Computed values

Task: estimate the PBE result for Rb$_2$TaCl$_6$ [Fm$\bar{3}$m, cubic].
Answer: atomic volume 30.5 Å³/atom

Task: estimate the PBEsol result for beta-tin-type indium antimonide [I$\bar{4}$m2, tetragonal] (+1.6% biaxial strain parallel to (001)) (remark: doubtful).
Answer: E$_{strain}$ 5.361 meV per atom

Task: estimate the PET-OMat-S (machine-learned potential) result for ordered Cd$_{0.875}$Hg$_{0.125}$Se [P3m1, trigonal] (remark: without LO-TO splitting).
Answer: highest phonon wavenumber at q = 0 (without LO–TO splitting) 183 1/cm

Q: What does PET-OMAD-S (machine-learned potential) give for YScAl2N4 [Pmm2] (-4.5% uniaxial strain along [100])?
A: The atomic volume is 10.3 Å³/atom.

Task: estimate the PBEsol result for ordered Ga$_{0.5}$Al$_{0.5}$P [P2/m, monoclinic] (remark: without LO-TO splitting).
Answer: highest phonon wavenumber at q = 0 (without LO–TO splitting) 464 1/cm

Task: estimate the r²SCAN result for ordered Zr$_{0.8}$Hf$_{0.2}$S$_2$ [Immm, orthorhombic].
Answer: atomic volume 20.3 Å³/atom

Task: estimate the rev-vdW-DF2 result for cadmium tin nitride [R3m, rhombohedral] (remark: without LO-TO splitting).
Answer: highest phonon wavenumber at q = 0 (without LO–TO splitting) 590 1/cm

Q: What does RPBE give for Li$_2$NbOsS$_6$ [R3, rhombohedral]?
A: The theoretical band-gap energy is 0.00 eV.

Q: What does PBEsol give for In4Se3S [Pm-3m] (+1.5% uniaxial strain along [111])?
A: The cell length a is 5.768 Å, the calculated density is 6.304 g cm⁻³, the average distance from each atom to its closest neighbor is 2.884 Å, the distance from sulfur to the closest atom in its first coordination shell is 2.884 Å, the longest S bond length in the first coordination shell is 2.884 Å and the strain averaged over the two transverse directions is -0.629 %.

Q: What does MACE-MPA-0 (machine-learned potential) give for La$_2$NiZnO$_6$ [R$\bar{3}$, rhombohedral] (uniaxially strained by -1.5% along [0001])?
A: The E$_{strain}$ is 1.603 meV per atom and the uniaxial stress (tension positive) is -2.883 GPa.

Q: What does PBE give for Co3NiGeSi3 [R3] (+2% biaxial strain in the (0001) plane, other dimensions held)?
A: The theoretical band-gap energy is 0.00 eV.

Q: What does PBE give for ordered PbSe$_{0.5}$Te$_{0.5}$ [R$\bar{3}$m, rhombohedral] (-1% biaxial strain parallel to (0001))?
A: The lowest zone-centre optic mode frequency (negative when imaginary) is 20.31 1/cm.

Q: What does PBE give for Mg$_2$HgSeTe$_2$ [I$\bar{4}$m2, tetragonal]?
A: The theoretical lowest direct bandgap is 0.706 eV.

Q: What does PBE+U give for VO [I4/mmm]?
A: The max. atomic spin moment m$_s$ is 2.507 μ_B.

Q: What does PBEsol give for Al2B3N5 [C2] (+1.5% biaxial strain in the (001) plane)?
A: The atomic volume is 7.7 Å³/atom.

Q: What does PBEsol give for PbBi5 [P-62m] (at 1.5 GPa)?
A: The atomic volume is 29.4 Å³/atom.